DFT results

La2YGa2 [P4/mbm] by r2SCAN meta-GGA => elastic constant C<sub>11</sub> 78.0 GPa, elastic constant C<sub>12</sub> 40.1 GPa, elastic constant C<sub>13</sub> 39.6 GPa, elastic constant C<sub>33</sub> 86.0 GPa, elastic constant C<sub>44</sub> 40.1 GPa, elastic constant C<sub>66</sub> 32.7 GPa